Calculated properties

| Compound | Case | Method | Remark | Result |
|---|---|---|---|---|
| splitting of surface-bound SiCl4 into adsorbed SiCl3 and one chlorine adatom on the silicon-terminated (110) face of Mo3Si precovered with 11.8 nitrogen atoms per square nanometer | 1.35 nm² cell | optB88-vdW//rev-vdW-DF2 | the same calculation in rev-vdW-DF2 missed its lab check on clean surfaces' barriers; the surface itself rearranges; the layer rearranges into a lower form than its reference; the layer has a lower arrangement that the search missed; counts from the reactant's rearranged layer; may include a further rebuilding of the surface | transition-state energy relative to the adsorbed reactant 0.43 eV |
| a-InGaO (In:Ga = 1:2) | O atom (bonded to 2 In and 1 Ga at 1.76 to 2.15 Å), defect-free, quenched sample 4 | r²SCAN | such values missed their lab check; a learned potential made the glass | electric quadrupole coupling constant C_Q of the O-17 nucleus 4.86 MHz; asymmetry parameter η of the electric field gradient tensor 0.19 |
| the reaction HCOOH* → COOH* + H* on Mo(321) precovered with 9.0 CO per nm² | 1.11 nm² cell | optB88-vdW//rev-vdW-DF2 | the same calculation in rev-vdW-DF2 missed its lab check on clean surfaces' barriers; the layer has a lower arrangement that the search missed; the layer rearranges into a higher form than its reference, and a lower one may exist; the search may have missed a lower arrangement of the layer; any barrier to entering the layer is left out | apparent activation barrier, referenced to the gas-phase reactant -0.70 eV |
| bare AlN(10-10) | ordered monolayer of the carboxylic acid C12H24O2 (R-COOH → RCOO* + H*, R = undecyl, H* on a surface anion), 2.59 molecules per nm², 2 per cell | r²SCAN+rVV10 on rev-vdW-DF2 geometries | this kind of calculation missed its lab check; such changes were mostly too negative | change in work function after coating, taken as the vacuum-level step with band bending neglected -1.46 eV |